Calculations on (dimethylamino)trimethylsilane adsorbed on Si0.5Ge0.5(100), with OH on each dimer's Si and H on its Ge, on alternate sides of the row (1.22 nm² supercell) with r²SCAN+rVV10 (remark: one random arrangement of the alloy) yield an adsorption-induced dipole moment per cell, positive if its positive end points away from the surface of 0.35 e Å, an adsorption-energy ZPE correction of 0.04 eV and a ΔS_ads^harm at 250 °C, 1 bar of -189 J/(mol K).
Calculations on dicarbonyl(methylcyclopentadienyl)(nitrosyl)molybdenum adsorbed on clean (110) surface of molybdenum (1.12 nm² supercell) with r²SCAN+rVV10 (remark: the adsorbed molecule has a nearly broken bond) yield an adsorption-induced dipole moment per cell, positive if its positive end points away from the surface of 0.53 e Å, a ΔΦ of -0.90 eV, an adsorption-energy ZPE correction of -0.07 eV and a ΔS_ads^harm at 250 °C, 1 bar of -259 J/(mol K).
Calculations on (cyclopentadienyl)tris(dimethylamido)hafnium adsorbed on SiO2 (amorphous, dried, strained exposed Si, 1.4 free OH/nm²) (1.45 nm² supercell) with r²SCAN+rVV10 (remark: one patch of a glass that a learned potential made; the adsorbed molecule has a nearly broken bond; the slab has a lower form) yield an adsorption-induced dipole moment per cell, positive if its positive end points away from the surface of 1.16 e Å, an adsorption-energy ZPE correction of 0.25 eV and a ΔS_ads^harm at 250 °C, 1 bar of -294 J/(mol K).
With r²SCAN+rVV10, we obtain for H2 adsorbed on amorphous Al2O3 with 7.2 OH nm⁻² after the reaction O-H* + WF6 → O-WF5* + HF (1.11 nm² supercell) (remark: one patch of a glass that a learned potential made; the precursor's own reaction is doubtful; the slab has a lower form) an adsorption-induced dipole moment per cell, positive if its positive end points away from the surface of 0.01 e Å, an adsorption-energy ZPE correction of 0.08 eV and a ΔS_ads^harm at 250 °C, 1 bar of -91 J/(mol K).
With r²SCAN+rVV10, we obtain for butanethiol adsorbed on clean (111) surface of iridium (1.02 nm² supercell) an adsorption-induced dipole moment per cell, positive if its positive end points away from the surface of 0.70 e Å, a ΔΦ of -1.24 eV, an adsorption-energy ZPE correction of 0.01 eV and a ΔS_ads^harm at 250 °C, 1 bar of -191 J/(mol K).
Calculations on bis(cyclopentadienyl)ruthenium adsorbed on Cu2O(100) with 5.6 bridging OH per nm² (a model of copper's native oxide) (1.43 nm² cell) with r²SCAN+rVV10 yield an adsorption-induced dipole moment per cell, positive if its positive end points away from the surface of 0.38 e Å, an adsorption-energy ZPE correction of 0.02 eV and a ΔS_ads^harm at 250 °C, 1 bar of -160 J/(mol K).
Calculations on benzoic acid adsorbed on amorphous HfO2 with 6.7 OH/nm² (1.19 nm² supercell) with r²SCAN+rVV10 (remark: one patch of a glass that a learned potential made) yield an adsorption-induced dipole moment per cell, positive if its positive end points away from the surface of 0.17 e Å, an adsorption-energy ZPE correction of 0.02 eV and a ΔS_ads^harm at 250 °C, 1 bar of -201 J/(mol K).
With r²SCAN+rVV10, we obtain for (benzene)(1,3-cyclohexadiene)ruthenium adsorbed on clean (111) surface of platinum (1.07 nm² supercell) (remark: a lower, reacted state exists; its electronic state is in doubt) an adsorption-induced dipole moment per cell, positive if its positive end points away from the surface of 1.59 e Å, a ΔΦ of -2.71 eV, an adsorption-energy ZPE correction of -0.04 eV and a ΔS_ads^harm at 250 °C, 1 bar of -207 J/(mol K).
Calculations on bis(cyclopentadienyl)dimethylhafnium adsorbed on OH-covered wurtzite CoO(0001) (5.7 bridging OH/nm²) as a model for the native oxide on Co (1.40 nm² supercell) with r²SCAN+rVV10 yield an adsorption-induced dipole moment per cell, positive if its positive end points away from the surface of 0.04 e Å and an adsorption-energy ZPE correction of 0.02 eV.
Calculations on trimethylamine adsorbed on clean (110) surface of tungsten (1.13 nm² supercell) with r²SCAN+rVV10 yield an adsorption-induced dipole moment per cell, positive if its positive end points away from the surface of 0.68 e Å, a ΔΦ of -1.10 eV, an adsorption-energy ZPE correction of 0.05 eV and a ΔS_ads^harm at 250 °C, 1 bar of -167 J/(mol K).
Calculations on H2 adsorbed on amorphous Si3N4 with 4.3 NH2 and 4.3 NH per nm², carrying the product of N-H* + Mo(NtBu)2(NMe2)2 → N-Mo(NtBu)2(NMe2)* + HNMe2 (2.33 nm² supercell) with r²SCAN+rVV10 (remark: one patch of a glass that a learned potential made; the slab has a lower form) yield an adsorption-induced dipole moment per cell, positive if its positive end points away from the surface of -0.01 e Å, an adsorption-energy ZPE correction of 0.06 eV and a ΔS_ads^harm at 250 °C, 1 bar of -75 J/(mol K).
With r²SCAN+rVV10, we obtain for butanethiol adsorbed on clean (10-10) surface of ruthenium (0.92 nm² supercell) (remark: r2SCAN+rVV10's magnetism here may be an artefact) an adsorption-induced dipole moment per cell, positive if its positive end points away from the surface of 0.65 e Å, a ΔΦ of -1.29 eV, an adsorption-energy ZPE correction of -0.01 eV and a ΔS_ads^harm at 250 °C, 1 bar of -195 J/(mol K).